Relaxed structures from a DFT study of interstitial O near the interface of amorphous HfO2 on amorphous Al2O3

They can include metastable forms and reference structures, such as a clean host or a free molecule. Learned potentials proposed many of the starting structures, and made any amorphous part.

A periodic cell (Al104Hf80O317, charge -1, net moment 1 μB), relaxed in HSE06:
501
Lattice="11 11 0 -11 11 0 0 0 23.3476" pbc="T T T"
Al 3.326 7.169 -0.002
Al 3.319 18.169 0.016
O 0.764 4.528 0.146
Hf 0.053 6.564 0.239
O 0.766 15.522 0.151
Hf 1.195 9.509 0.335
Hf 0.059 17.56 0.256
Hf 1.196 20.517 0.335
Hf -6.291 13.316 0.446
Hf 4.701 13.301 0.435
O -1.322 3.076 0.499
O 3.782 5.461 0.506
O -8.588 11.188 0.516
O 2.411 11.178 0.523
O -1.316 14.079 0.504
O 3.77 16.46 0.524
O -3.849 7.263 0.612
O 7.133 7.255 0.631
Hf -2.825 12.849 0.794
Hf 8.169 12.845 0.785
Hf -6.479 10.002 0.956
Hf 4.517 9.997 0.957
O 1.756 7.615 1.142
O -0.937 8.242 1.146
Hf 8.066 8.943 1.056
Hf -2.931 8.953 1.062
O 1.752 18.623 1.159
O -0.952 19.228 1.155
O -6.572 7.828 1.331
O 4.426 7.833 1.317
O -2.402 10.992 1.464
O 8.593 10.99 1.46
O -3.541 4.98 1.576
O -3.527 15.979 1.586
O 1.001 1.958 1.681
O 1.005 12.952 1.681
O -4.678 9.833 1.782
O 6.321 9.832 1.776
Hf -5.659 5.829 1.875
Hf 5.355 5.825 1.859
O -0.826 5.647 2
O -6.606 12.163 2.006
O 4.393 12.156 2
O -5.933 14.765 1.97
O 5.055 14.764 1.961
O -0.817 16.635 2.013
Hf 0.068 3.784 2.147
Hf 0.075 14.779 2.158
O 0.877 9.865 2.343
O 0.865 20.883 2.338
O -7.584 9.945 2.61
O 3.426 9.938 2.625
O -3.954 12.756 2.606
O 7.048 12.761 2.6
Hf -8.644 11.743 2.759
Hf 2.349 11.731 2.757
O 1.628 4.421 3.054
Hf 2.883 8.003 3.05
O 1.622 15.434 3.078
Hf 2.89 19.017 3.074
Hf -0.36 8.364 3.157
O -2.563 9.035 3.155
O 8.438 9.038 3.151
Hf -0.352 19.385 3.155
Hf -2.578 5.277 3.307
O 3.884 6.279 3.295
Hf 7.4 10.895 3.345
Hf -2.564 16.267 3.322
O 3.884 17.29 3.331
Hf -3.605 10.893 3.362
O -1.459 3.501 3.527
O -4.398 6.476 3.49
O -1.46 14.489 3.534
O -4.4 17.461 3.502
O 1.162 7.216 3.678
Hf -5.701 13.629 3.683
Hf 5.282 13.65 3.669
O 1.164 18.235 3.701
O -7.517 12.844 4.147
O 3.471 12.848 4.135
O -1.598 6.966 4.194
O -1.584 17.973 4.185
O -3.902 3.985 4.325
O -3.902 14.982 4.348
O -9.732 11.871 4.449
O 1.253 11.863 4.448
O -2.042 11.578 4.487
O 8.953 11.587 4.484
Hf 2.616 5.15 4.601
O -6.475 15.239 4.613
O 4.513 15.25 4.628
Hf 2.597 16.168 4.634
Hf -3.557 7.944 4.745
Hf 7.464 7.937 4.738
O -4.637 9.766 4.723
O 6.36 9.762 4.707
O 3.227 8.546 4.93
O -7.77 8.594 4.937
O -0.248 9.171 4.987
O -0.252 20.191 4.983
Hf -2.622 13.521 5.082
Hf 8.378 13.535 5.055
O -4.538 12.592 5.186
O 6.436 12.604 5.165
Hf -0.247 11.126 5.498
Hf 10.767 11.142 5.49
O 1.903 3.528 5.587
O 1.889 14.529 5.591
Hf -5.312 5.576 5.692
Hf -5.259 16.553 5.651
O -3.294 6.075 5.8
O -3.249 17.058 5.777
O -5.268 7.611 5.862
O 5.761 7.596 5.859
O 1.315 6.058 6.03
Hf 4.645 9.301 6
Hf -0.506 7.204 6.11
Hf -6.373 9.321 6.06
O -6.796 11.31 6.089
O 4.168 11.284 6.072
Hf -8.358 12.649 6.132
Hf 2.612 12.643 6.107
O 1.309 17.075 6.057
Hf -0.499 18.188 6.096
O -0.733 2.114 6.186
O -0.968 5.119 6.158
O -2.441 8.625 6.231
O 8.568 8.627 6.227
O -0.751 13.078 6.209
O -0.957 16.101 6.161
O 3.803 5.913 6.384
O 3.785 16.901 6.479
O 1.395 11.032 6.833
O -9.604 11.056 6.839
O -2.913 3.203 6.913
O -2.916 14.187 6.942
Hf 0.616 4.149 7.015
O 4.307 13.845 7.022
Hf 0.628 15.154 7.044
O -6.63 13.874 7.056
Hf 5.631 12.283 7.184
O 0.91 8.201 7.331
Hf -5.371 12.284 7.287
O 0.877 19.221 7.332
O -1.115 10.63 7.414
O 9.884 10.662 7.405
Hf -2.607 5.132 7.509
O 7.706 11.852 7.517
Hf -2.577 16.106 7.536
O -4.771 5.013 7.565
Hf 2.575 6.939 7.586
Hf -3.093 9.861 7.6
Hf 7.911 9.866 7.578
O -3.288 11.855 7.624
O -4.73 16.05 7.556
O -5.125 10.144 7.701
O 5.86 10.149 7.659
Hf 2.537 17.991 7.696
O 1.581 2.468 7.836
O 3.678 8.698 7.825
O 1.572 13.437 7.839
O -1.44 6.951 7.88
O -7.328 8.742 7.865
O -1.46 17.932 7.869
Hf -1.594 1.824 8.09
Hf -1.576 12.832 8.139
O -0.953 3.826 8.433
O 1.463 5.395 8.41
Hf 0.626 9.942 8.363
O -0.925 14.816 8.436
O 1.48 16.359 8.421
Hf 0.622 20.956 8.375
O -7.184 11.81 8.602
O 3.825 11.823 8.629
Hf -6.101 15.095 8.714
Hf 4.809 15.055 8.678
O 5.956 13.381 8.938
O -5.043 13.404 9.063
O 4.012 5.964 9.198
O 4.06 16.94 9.318
O -0.036 0.847 9.376
O -2.661 9.23 9.381
O 8.391 9.277 9.357
Hf 4.268 9.986 9.37
O -0.032 11.807 9.384
Hf -6.747 10.009 9.496
O -2.648 5.502 9.554
Hf -8.842 12.645 9.613
Hf 2.207 12.706 9.621
O -2.578 16.428 9.611
O 3.166 3.517 9.711
O 2.11 10.338 9.728
O -8.916 10.378 9.743
O 3.096 14.575 9.739
Hf -1.598 7.358 9.888
O 5.76 8.46 9.935
O -0.004 8.684 9.931
Hf -1.569 18.324 9.857
O 2.167 18.359 9.916
O -0.06 19.742 9.923
O -2.169 2.195 10.003
O -5.278 8.513 10.038
O -2.09 13.238 10.079
O 2.257 7.297 10.176
Hf 2.153 5.21 10.274
O 5.864 10.948 10.365
Hf 2.026 16.317 10.359
Hf -1.46 4.067 10.533
O -5.188 11.045 10.49
O 0.759 3.784 10.559
O 0.715 14.749 10.587
Hf -1.382 15.075 10.636
Hf 4.465 7.24 10.782
O 5.575 14.974 10.818
Hf -6.519 7.163 10.881
Hf 5.637 12.886 10.891
O -5.496 15.18 10.857
O -0.314 17.112 10.91
O -0.514 6.038 11.022
Hf 7.227 9.595 11.037
Hf -5.538 13.077 11.022
Hf -3.821 9.644 11.078
O 3.664 9.063 11.216
O -7.396 12.367 11.177
O 3.748 12.487 11.221
Hf -0.84 0.86 11.313
O -7.436 8.972 11.254
Hf -0.794 11.82 11.317
Hf 1.545 8.943 11.363
O -2.799 18.753 11.361
Hf 1.447 19.871 11.384
O -2.661 7.881 11.508
O 1.223 1.444 11.608
O 1.32 12.428 11.574
O -2.676 11.173 11.786
O 8.221 11.268 11.771
O 3.372 5.738 12.04
O -4.904 6.489 12.027
O 3.158 17.008 12.003
O -0.863 2.735 12.129
O -2.806 4.43 12.056
Al -4.538 4.751 12.086
O 5.868 6.603 12.146
O -0.004 10.103 12.135
O -0.061 21.126 12.114
Al 0.849 3.169 12.23
O -0.793 13.597 12.241
Al 0.889 14.153 12.267
O -1.907 15.861 12.5
O -4.366 12.952 12.634
Al -5.797 15.95 12.553
Al -8.292 12.149 12.714
Al 2.764 12.186 12.709
O 6.465 13.047 12.731
Al -0.285 6.253 12.767
O 1.118 7.403 12.812
Al -0.508 17.173 12.771
O 0.993 18.436 12.821
Al -3.612 18.326 12.931
Al -3.56 7.327 12.966
O -4.231 9.076 12.996
O 6.829 9.112 12.957
O -6.322 14.145 13.033
O 0.703 4.797 13.091
O 0.761 15.819 13.069
O -8.918 10.425 13.247
O 2.144 10.395 13.202
O 2.21 2.865 13.367
Al -2.89 12.16 13.39
Al 8.099 12.282 13.362
O 2.273 13.874 13.366
Al 2.62 6.566 13.539
O -1.945 6.308 13.57
O -6.763 11.565 13.584
O 4.249 11.604 13.618
Al 2.537 17.628 13.585
O 9.818 11.731 13.678
O -1.215 11.592 13.792
O -4.407 15.537 13.808
O -1.994 17.975 13.758
O -4.452 4.536 13.873
O 3.526 8.084 13.926
Al 0.343 10.613 13.901
Al 0.311 21.645 13.887
Al -2.665 4.507 13.978
O -7.534 8.146 14.003
Al -2.681 15.333 14.011
Al -5.452 12.623 14.076
Al 3.592 9.969 14.238
Al 5.621 12.483 14.205
O -2.386 2.777 14.312
O 4.482 5.648 14.316
Al -7.432 9.983 14.259
O -2.417 13.646 14.357
O -4.098 11.425 14.534
O 7 11.404 14.543
O 4.349 16.773 14.492
Al 1.541 4.061 14.687
O -4.273 7.277 14.729
O 6.664 7.344 14.72
Al 6.811 9.609 14.663
Al -4.232 9.669 14.676
Al 1.548 15.092 14.662
O 0.89 12.157 14.846
O 0.859 1.181 14.903
Al -0.783 2.097 14.912
Al 4.87 7.394 14.905
Al -0.767 13.05 14.899
Al -6.178 7.437 14.99
O 2.043 5.795 15.058
O 1.931 16.84 15.096
O 5.116 9.465 15.238
O -0.14 9.566 15.231
Al -5.546 15.43 15.18
Al 5.352 15.533 15.151
O -0.179 20.622 15.24
O -0.159 3.798 15.318
O -5.88 9.42 15.308
O -0.151 14.766 15.291
O 5.225 13.7 15.448
O -5.695 13.66 15.536
O 8.227 9.147 15.612
O -2.793 9.162 15.604
Al -2.624 18.245 15.558
O -2.511 16.137 15.683
O -2.576 5.157 15.798
O -7.874 10.847 15.776
O 3.096 10.814 15.753
Al -2.807 7.281 15.864
O 2.424 3.176 15.986
Al -8.803 12.338 16.035
Al 2.202 12.339 16.008
O 2.407 14.183 15.976
O -1.034 7.042 16.211
O -0.94 18.012 16.221
O 9.662 12.185 16.321
Al -0.746 5.165 16.429
Al -1.684 10.398 16.352
Al 9.315 10.374 16.355
O -1.257 12.19 16.374
Al -0.687 16.154 16.408
Al 0.05 8.405 16.53
Al 0.065 19.422 16.519
O 4.286 7.174 16.563
O -6.763 7.244 16.67
Al 2.359 6.242 16.798
Al 2.345 17.251 16.817
O -5.127 15.884 16.87
O 5.843 15.852 16.881
Al 4.34 10.245 16.961
Al -6.669 10.277 17.015
O 1.641 7.889 17.152
Al 5.531 13.307 17.215
O 1.626 18.894 17.182
Al -3.385 4.654 17.326
O 0.77 5.478 17.31
Al -5.383 13.294 17.27
Al -3.324 15.844 17.324
O -3.667 7.129 17.45
O 7.259 13.824 17.383
O -3.688 13.891 17.433
O 0.793 16.434 17.351
O -3.548 17.978 17.354
O 5.37 11.61 17.479
Al 5.686 7.485 17.639
O -0.671 9.655 17.635
O -2.981 11.014 17.583
O 8.017 10.972 17.588
O -5.602 11.61 17.575
Al 8.539 12.636 17.56
Al -2.419 12.682 17.568
O -0.648 20.671 17.644
O -8.467 12.533 17.741
O 2.513 12.532 17.72
Al 2.585 3.361 17.777
Al -5.42 7.555 17.768
Al 2.526 14.375 17.77
O -1.363 4.38 17.949
O 3.221 5.129 17.917
O 5.532 9.203 17.855
O -1.408 15.443 17.924
O 3.209 16.121 17.924
O -5.524 9.255 17.98
O 2.973 10.045 18.176
O -8.063 10.063 18.196
O -6.541 14.124 18.426
O 4.435 14.112 18.425
Al 4.94 4.939 18.454
Al 4.916 15.929 18.461
Al 6.748 10.294 18.57
Al -4.259 10.351 18.592
Al 2.12 8.643 18.68
Al 2.109 19.648 18.7
O 1.201 3.512 18.932
Al 0.202 5.002 18.988
O 1.161 14.502 18.951
Al 0.182 16.023 19.02
O -1.844 2.043 19.128
O -3.364 5.128 19.056
O 5.362 6.572 19.094
O -1.801 13.058 19.149
O -3.373 16.146 19.109
O -5.69 6.548 19.153
Al -3.016 7.026 19.234
Al -0.311 10.357 19.224
Al -8.306 11.501 19.249
Al 2.701 11.492 19.222
Al -2.989 18.008 19.222
Al -0.303 21.368 19.233
O -3.426 8.93 19.427
O 7.57 8.885 19.395
O -1.308 6.963 19.505
O -10.139 11.634 19.543
O 0.872 11.605 19.528
O -1.284 17.957 19.52
Al -2.164 3.84 19.575
Al -2.188 14.848 19.567
O 0.692 8.981 19.669
O 0.694 19.999 19.704
O 1.103 6.244 19.943
O 3.064 7.904 19.932
O 1.116 17.254 19.961
O 3.067 18.92 19.95
O -4.295 11.442 20.103
O 6.693 11.415 20.067
Al 1.01 2.298 20.2
Al 1 13.267 20.193
O -8.238 12.986 20.287
O 2.756 12.972 20.276
O 5.352 15.431 20.269
O -5.661 15.457 20.268
Al -0.003 7.554 20.445
O -1.538 10.777 20.388
O 9.447 10.769 20.383
Al -7.023 14.217 20.395
Al 3.972 14.202 20.389
O -0.71 4.215 20.535
O -7.205 10.647 20.526
O 3.795 10.633 20.504
Al -2.724 12.278 20.512
Al 8.256 12.264 20.5
O -0.74 15.246 20.539
Al 0.009 18.562 20.468
Al 2.687 6.304 20.762
O -3.177 14.03 20.823
O 7.833 14.03 20.826
Al 2.698 17.311 20.776
Al 5.761 6.12 20.934
O -3.755 7.046 20.95
Al -5.261 6.107 20.957
O -3.731 18.045 20.962
O 2.971 4.532 21.115
Al -3.758 8.79 21.141
Al 7.251 8.782 21.124
Al -7.008 8.895 21.141
Al 3.995 8.88 21.123
O 2.986 15.533 21.119
Al 5.285 11.309 21.242
Al -5.71 11.325 21.258
O 5.072 13.249 21.417
O -5.93 13.271 21.431
O 5.665 9.396 21.534
O -5.34 9.403 21.566
Al -4.603 14.509 21.628
Al 6.393 14.499 21.62
O -6.664 6.972 21.71
O 4.343 6.973 21.685
O 0.502 2.421 21.914
O 0.493 13.419 21.904
Al -1.457 10.641 22.131
Al 9.537 10.638 22.128
O 0.072 8.082 22.159
O 0.082 19.088 22.181
Al -0.608 3.879 22.346
O -2.507 12.035 22.298
O 8.47 12.022 22.289
Al -0.612 14.885 22.344
O -4.558 5.116 22.36
O 1.954 6.359 22.413
O -2.624 9.332 22.412
O 8.373 9.324 22.407
O -4.557 16.125 22.362
O 1.953 17.356 22.425
O -1.547 5.54 22.715
O -1.542 16.548 22.73
O -7.868 8.98 22.779
O 3.132 8.978 22.763
Al 2.517 4.584 22.892
O -10.935 10.952 22.887
O 0.075 10.956 22.887
Al 2.517 15.58 22.894
O -5.828 11.427 23.036
O 5.163 11.41 23.023
O -8.159 13.828 23.239
O 2.837 13.818 23.229
Al 1.369 1.586 23.292
Al -3.212 5.734 23.328
Al 1.358 12.577 23.288
O 6.624 13.748 23.287
O -4.365 13.755 23.293
Al -3.209 16.735 23.332

A periodic cell (Al104Hf80O317, charge -2), relaxed in HSE06:
501
Lattice="11 11 0 -11 11 0 0 0 23.3476" pbc="T T T"
Al -3.212 5.738 0.011
Al 3.308 7.169 0.002
Al 3.311 18.175 0.009
O 0.758 4.525 0.147
O 0.773 15.524 0.163
Hf 0.051 17.555 0.226
Hf 0.041 6.56 0.26
Hf 1.2 9.52 0.311
Hf 1.172 20.497 0.349
Hf -6.305 13.325 0.42
O -1.317 3.067 0.501
O 3.756 5.457 0.502
O -8.6 11.165 0.542
O 2.424 11.187 0.51
Hf 4.715 13.302 0.451
O -1.315 14.081 0.527
O 3.774 16.468 0.516
O -3.888 7.254 0.645
O 7.144 7.26 0.609
Hf 8.175 12.84 0.807
Hf -2.836 12.856 0.79
Hf -6.513 10.015 0.954
Hf 4.516 9.994 0.963
O 1.746 7.627 1.137
O -0.993 8.209 1.146
Hf 8.073 8.944 1.066
Hf -2.965 8.956 1.056
O -0.939 19.228 1.138
O 1.746 18.596 1.15
O -6.591 7.844 1.324
O 4.418 7.819 1.321
O -2.419 10.994 1.453
O 8.594 10.979 1.469
O -3.537 4.966 1.595
O -3.53 15.966 1.561
O 0.995 1.942 1.686
O 1.016 12.96 1.685
O 6.317 9.82 1.777
O -4.704 9.853 1.772
Hf -5.656 5.818 1.86
Hf 5.325 5.827 1.855
O -5.952 14.772 1.945
O -0.842 5.605 2.002
O 4.389 12.142 2.007
O -6.617 12.18 1.995
O 5.058 14.754 1.973
O -0.798 16.663 2.013
Hf 0.063 3.767 2.155
Hf 0.082 14.786 2.163
O 0.84 9.908 2.303
O 0.884 20.791 2.365
O -7.563 9.946 2.648
O 3.398 9.92 2.617
O 7.04 12.737 2.603
O -3.976 12.764 2.562
Hf -8.655 11.73 2.78
Hf 2.353 11.731 2.755
Hf 2.88 19 3.042
O 1.612 4.425 3.067
Hf 2.855 7.984 3.057
Hf -0.393 8.44 3.131
O 8.43 8.999 3.148
O -2.595 9.05 3.143
O 1.63 15.383 3.103
Hf -0.346 19.252 3.147
Hf -2.578 5.242 3.335
O 3.849 6.259 3.298
Hf -2.597 16.248 3.302
O 3.884 17.271 3.305
Hf -3.64 10.909 3.353
Hf 7.388 10.872 3.364
O -1.471 3.457 3.526
O -4.418 6.44 3.491
O -1.458 14.494 3.537
O -4.417 17.442 3.475
O 1.099 7.274 3.643
Hf -5.742 13.623 3.634
Hf 5.298 13.633 3.685
O 1.192 18.126 3.686
O -1.612 6.971 4.143
O -7.555 12.86 4.128
O 3.49 12.816 4.153
O -1.611 17.914 4.197
O -3.922 3.932 4.335
O -3.915 14.955 4.311
O -2.043 11.59 4.445
O 1.255 11.881 4.438
O 8.959 11.536 4.478
O -9.746 11.812 4.458
Hf 2.609 5.098 4.633
O -6.485 15.224 4.613
O 4.493 15.227 4.627
Hf 2.583 16.191 4.639
Hf -3.564 7.921 4.702
Hf 7.433 7.904 4.719
O -4.646 9.736 4.707
O 6.328 9.72 4.685
O -7.809 8.491 4.929
O 3.188 8.53 4.939
O -0.295 9.213 4.959
Hf -2.634 13.519 5.044
O -0.241 20.091 4.964
O -4.56 12.534 5.07
Hf 8.39 13.477 5.064
O 6.454 12.525 5.156
Hf 10.759 11.046 5.501
Hf -0.253 11.144 5.472
O 1.866 3.473 5.594
Hf -5.305 5.542 5.65
O 1.903 14.531 5.63
O -3.261 6.019 5.732
Hf -5.321 16.535 5.692
O -5.247 7.569 5.84
O 5.731 7.568 5.844
O -3.3 17.03 5.787
O 1.274 6.073 5.965
Hf -0.548 7.146 6.037
Hf -6.393 9.247 6.001
Hf 4.625 9.265 6.003
O -6.866 11.213 5.965
O -0.964 5.037 6.112
O 4.163 11.245 6.104
Hf 2.63 12.638 6.104
O 1.293 17.057 6.077
Hf -0.508 18.192 6.138
O -0.754 2.028 6.213
O -2.443 8.558 6.205
O 8.535 8.572 6.203
Hf -8.397 12.601 6.16
O -0.761 13.091 6.209
O -0.959 16.099 6.224
O 3.759 5.906 6.406
O 3.788 16.901 6.45
O 1.384 11.047 6.82
O -2.939 3.136 6.912
O -9.63 10.981 6.853
O -2.922 14.207 6.888
Hf 0.609 4.061 7.045
O -6.718 13.768 6.976
O 4.351 13.772 7.045
Hf -5.41 12.195 7.08
Hf 0.623 15.118 7.075
O 0.821 8.244 7.248
Hf 5.646 12.192 7.214
O 9.873 10.513 7.342
O -1.136 10.621 7.364
O -3.301 11.814 7.406
O 0.882 19.19 7.368
O -4.741 4.978 7.51
Hf -2.589 5.073 7.471
Hf 2.436 6.991 7.541
Hf -3.104 9.826 7.522
Hf -2.614 16.121 7.519
Hf 7.934 9.772 7.611
O -5.131 10.078 7.605
O 7.711 11.76 7.552
O -4.785 16.001 7.562
O 5.875 10.051 7.679
Hf 2.524 17.961 7.679
O -1.418 6.874 7.836
O -7.312 8.684 7.825
O 3.666 8.665 7.804
O 1.567 2.373 7.903
O 1.596 13.39 7.881
O -1.467 17.965 7.893
Hf -1.619 1.769 8.128
Hf -1.654 12.822 8.079
O 1.567 5.293 8.293
Hf 0.585 9.952 8.329
O -0.967 3.795 8.423
O 1.497 16.324 8.433
Hf 0.611 20.939 8.438
O -7.13 11.687 8.502
O -0.942 14.749 8.489
O 3.894 11.709 8.702
O -5.006 13.293 8.739
Hf 4.936 14.992 8.687
Hf -6.083 14.989 8.761
O 6.009 13.287 8.966
O -2.692 9.211 9.317
O -0.294 0.627 9.355
O 4.194 5.915 9.428
O 8.403 9.219 9.415
Hf 4.298 9.817 9.414
Hf -6.719 9.927 9.399
O -0.216 11.801 9.388
O 4.195 16.832 9.353
O -2.678 5.486 9.515
O -2.633 16.5 9.546
Hf 2.3 12.622 9.622
O 3.132 3.62 9.658
O 1.959 7.305 9.729
O 2.067 10.325 9.733
Hf -8.542 12.664 9.687
O 3.198 14.48 9.672
Hf -1.655 7.344 9.83
O -8.878 10.377 9.767
O -0.137 8.787 9.899
O -2.597 13.356 9.876
Hf -1.56 18.347 9.912
O 2.347 18.268 9.934
O -2.207 2.259 10.008
O -5.241 8.438 10.007
O 0.035 19.631 10
O 5.834 8.406 10.055
Hf 2.174 5.325 10.234
O -5.076 10.96 10.289
Hf 2.24 16.19 10.302
Hf -1.47 4.103 10.545
O 5.826 10.87 10.468
O 0.67 4.074 10.617
Hf -4.475 12.865 10.604
Hf -1.504 15.112 10.597
O -5.137 14.855 10.667
O 0.769 14.863 10.65
O 5.654 14.923 10.821
Hf -6.517 7.148 10.884
Hf 5.678 12.83 10.926
Hf 4.728 7.022 10.981
Hf -3.809 9.557 11.039
O -6.995 12.689 11.042
O -0.613 6.19 11.065
O 3.586 8.799 11.126
Hf 7.274 9.587 11.123
O -0.572 17.021 11.089
Hf 1.5 8.731 11.225
O -7.346 8.999 11.233
Hf -0.782 0.88 11.295
Hf -0.693 11.606 11.347
O 3.76 12.534 11.271
O 1.253 1.63 11.351
O -2.717 7.856 11.462
O -2.674 18.81 11.526
Hf 1.56 19.972 11.503
O -2.735 11.289 11.634
O 1.309 12.412 11.557
O 8.248 11.269 11.789
O -0.924 13.536 11.938
O 3.141 6.051 11.958
O 3.21 16.88 12.031
O -0.882 2.731 12.107
O -2.772 4.504 12.096
Al -4.516 4.749 12.101
O 6.147 6.242 12.148
O -4.909 6.484 12.056
O -2.772 15.426 12.149
O -0.006 21.192 12.104
Al 0.808 3.237 12.174
O 0.081 9.992 12.208
Al 0.773 14.116 12.24
Al -4.639 15.323 12.352
O -4.168 13.231 12.614
Al 2.777 12.219 12.744
O 6.53 13.069 12.745
Al -7.406 13.201 12.658
Al -0.33 6.329 12.808
O 1.103 7.442 12.825
Al -0.261 17.235 12.825
O 1.131 18.366 12.825
Al -3.558 7.335 12.983
O 6.777 9.011 12.998
O -4.166 9.116 12.997
Al -3.539 18.186 12.996
O 0.446 4.8 13.184
O 0.451 15.655 13.208
O 2.196 3.131 13.266
O -8.942 10.118 13.286
O 2.176 10.557 13.34
Al -2.692 12.42 13.321
O -6.187 14.381 13.269
Al 8.171 12.309 13.361
O 2.153 13.866 13.381
O -6.671 11.772 13.535
O -1.996 6.429 13.622
Al 2.733 6.657 13.622
O 4.327 11.646 13.625
Al 2.781 17.595 13.632
O -1.055 11.71 13.666
O 9.859 11.743 13.707
O -1.916 17.352 13.654
O -4.44 4.538 13.888
O -7.347 8.162 13.912
Al -10.58 10.693 13.887
Al -2.645 4.534 13.995
O 3.573 8.228 13.99
Al 0.427 10.639 13.971
Al -5.279 12.779 14.044
Al -7.384 10.118 14.144
O -4.272 15.609 14.124
Al -2.536 15.568 14.059
Al 5.698 12.509 14.225
O -2.345 2.806 14.324
Al 3.645 10.05 14.296
O -2.163 13.843 14.33
O 4.337 5.868 14.446
O -3.919 11.573 14.417
O 7.065 11.405 14.534
O 4.375 16.806 14.507
Al -4.167 9.829 14.624
Al 1.46 4.176 14.662
O -4.271 7.269 14.731
Al 6.854 9.618 14.674
Al 1.513 15.077 14.718
O 0.916 1.252 14.846
O 6.762 7.325 14.774
Al -0.742 2.116 14.928
Al -5.815 15.381 14.926
Al -6.081 7.505 14.978
Al 4.897 7.478 15.02
O 0.89 12.166 15.04
Al -0.68 13.107 15.042
O 1.917 5.908 15.066
O 1.959 16.829 15.054
Al 5.378 15.557 15.171
O -0.169 20.676 15.235
O 5.199 9.493 15.335
O -5.808 9.564 15.253
O -0.172 9.609 15.263
O -0.15 3.791 15.431
O 5.279 13.722 15.466
O -0.075 14.763 15.538
O -2.803 9.197 15.58
O 8.264 9.153 15.633
O -5.715 13.627 15.568
O -7.812 10.935 15.7
O -2.559 5.179 15.799
Al -2.796 7.298 15.828
O 3.195 10.893 15.809
O 2.459 3.28 15.917
Al -8.733 12.427 15.943
O -2.476 16.193 15.917
Al -2.744 18.28 15.893
O 2.509 14.21 15.984
Al 2.273 12.379 16.079
O -1.038 7.076 16.226
Al 9.357 10.413 16.344
O 9.705 12.212 16.345
O -0.972 18.083 16.26
Al -1.717 10.389 16.388
O -1.366 12.172 16.351
Al -0.748 5.195 16.452
Al 0.088 19.472 16.504
O -6.721 7.304 16.633
Al 0.033 8.439 16.555
Al -0.683 16.191 16.553
O 4.246 7.323 16.673
Al 2.309 6.299 16.802
O -5.258 15.871 16.843
Al 2.387 17.291 16.787
O 5.874 15.875 16.893
Al -6.649 10.328 16.952
Al 4.374 10.307 17.042
O 1.665 18.946 17.132
O 1.612 7.941 17.182
Al 5.578 13.351 17.235
Al -3.349 4.693 17.343
O 0.743 5.527 17.349
Al -5.457 13.335 17.278
Al -3.532 15.713 17.274
O -3.643 7.147 17.439
O -3.731 13.875 17.436
O 7.301 13.86 17.403
O 0.856 16.528 17.377
O 5.421 11.665 17.518
O -3.669 18.157 17.459
O -3.03 10.993 17.595
O 8.048 10.998 17.605
O -5.632 11.651 17.64
Al -2.484 12.655 17.584
Al 8.576 12.664 17.579
O -0.632 20.694 17.642
Al 2.534 3.419 17.738
O -0.687 9.684 17.67
O -8.49 12.594 17.672
Al -5.393 7.589 17.759
Al 5.589 7.594 17.782
O 2.577 12.582 17.779
Al 2.621 14.421 17.778
O 3.159 5.183 17.916
O -5.535 9.286 17.934
O 3.274 16.175 17.9
O -1.391 4.431 17.974
O 5.492 9.296 18.031
O -8.057 10.109 18.134
O -1.187 15.402 18.083
O 2.949 10.095 18.203
Al 4.867 4.979 18.421
O -6.609 14.166 18.438
O 4.474 14.154 18.451
Al 4.965 15.967 18.483
Al 6.794 10.343 18.629
Al -4.312 10.376 18.611
Al 2.112 8.685 18.702
Al 2.136 19.69 18.664
O 1.175 3.536 18.931
Al 0.191 5.035 19.015
O 1.309 14.544 18.996
Al 0.282 15.998 19.037
O -3.319 16.153 18.998
O -3.383 5.155 19.082
O -1.83 13.045 19.136
O -1.83 2.083 19.156
O -5.652 6.592 19.158
O 5.293 6.573 19.151
Al -3.035 7.053 19.247
Al -0.305 10.403 19.247
Al -8.302 11.544 19.182
Al -3 18.027 19.235
Al -0.291 21.386 19.229
Al 2.707 11.525 19.269
O -3.487 8.939 19.433
O -1.328 7.017 19.531
O 7.597 8.933 19.454
O -10.129 11.657 19.501
O 0.869 11.665 19.541
Al -2.171 3.876 19.6
Al -2.116 14.871 19.557
O -1.314 18.033 19.571
O 0.692 9.027 19.704
O 0.724 20.023 19.686
O -7.923 7.934 19.919
O 3.058 7.936 19.947
O 1.09 6.285 19.956
O 1.113 17.278 19.983
O -4.304 11.459 20.123
O 6.716 11.461 20.106
Al 1.009 2.305 20.187
Al 1.032 13.319 20.233
O -8.241 12.998 20.261
O -5.635 15.452 20.251
O 5.361 15.464 20.295
O -1.552 10.786 20.396
O 9.481 10.807 20.397
O 2.78 12.972 20.352
Al -7.025 14.232 20.363
Al 3.986 14.221 20.411
Al -0.014 7.593 20.465
O 3.814 10.647 20.528
O -7.217 10.659 20.491
Al -2.732 12.301 20.518
Al 8.282 12.297 20.53
Al 0.019 18.6 20.46
O -0.715 4.262 20.551
O -0.664 15.187 20.583
Al 2.677 6.329 20.765
O -3.149 14.076 20.817
Al 2.703 17.331 20.774
O 7.855 14.064 20.869
O -3.763 18.028 20.948
Al -5.256 6.131 20.982
Al 5.723 6.112 20.952
O -3.753 7.064 20.984
O 2.979 4.552 21.099
Al -3.785 8.809 21.15
Al -7.031 8.918 21.129
Al 4.004 8.896 21.137
O 2.992 15.55 21.124
Al 7.254 8.768 21.159
Al -5.739 11.345 21.249
Al 5.304 11.323 21.265
O -5.941 13.281 21.413
O 5.091 13.273 21.442
O -5.368 9.418 21.573
O 5.674 9.4 21.565
Al -4.603 14.516 21.605
O -6.677 6.988 21.704
O 4.325 6.984 21.702
Al 6.404 14.52 21.651
O 0.491 2.421 21.9
O 0.52 13.41 21.945
Al -1.472 10.649 22.138
Al 9.545 10.645 22.137
O 0.073 8.098 22.183
O 0.1 19.116 22.178
O 8.475 12.024 22.31
O -2.507 12.054 22.295
Al -0.613 3.883 22.352
O -4.57 5.135 22.397
O 1.937 6.359 22.413
O -2.649 9.347 22.415
O 8.394 9.322 22.414
Al -0.599 14.862 22.372
O -4.585 16.125 22.371
O 1.949 17.357 22.421
O -1.557 5.547 22.73
O -1.549 16.539 22.724
O -7.895 8.983 22.768
O 3.136 8.985 22.77
Al 2.502 4.58 22.876
O 0.064 10.947 22.883
O -10.932 10.971 22.91
Al 2.522 15.588 22.896
O -5.87 11.436 23.024
O 5.179 11.416 23.041
O -8.179 13.818 23.219
O 2.857 13.835 23.247
Al 1.346 1.564 23.293
Al 1.393 12.592 23.302
O -4.374 13.75 23.267
O 6.638 13.756 23.31
Al -3.221 16.733 23.319
